## an SnS-type monolayer of SnSe, at +2% strain along the armchair axis with the other axis held, relaxed from a polar start
HSE06 on r2SCAN+rVV10 geometries results
remark: not checked against measurements
in-plane electric polarisation (P_2D): 330 pC/m
Z$_{eff}$ per metal atom over its polar displacement: 4.7 e